[PET-OMAD-S (machine-learned potential)] Ag₆GaSb in Pmm2: E_form = 0.00 eV atom⁻¹
[DFT-PBEsol] GdB₃C₃ in R3m: E_form = -0.12 eV atom⁻¹
[PET-MAD-S 1.6 (machine-learned potential)] Cd₇SeSTe₅ in Cm: E_form = -0.63 eV atom⁻¹
[DFT (LDA)] MgPb3S2Se2 in Cm: E_form = -0.83 eV atom⁻¹
[DFT (LDA)] Sc2AgSiN4 in P-6m2 (remark: doubtful: it includes the strain energy of another functional's geometry): E_form = -1.05 eV atom⁻¹
[DFT-r2SCAN] SbS in P6₃/mmc: E_form = 0.13 eV atom⁻¹
[PET-OMat-S+D3(BJ) (machine-learned potential)] In₄Se₃S in P3m1: E_form = -0.51 eV atom⁻¹
[DFT-PBE] Ni9Al3C in P4/mmm: E_form = -0.35 eV atom⁻¹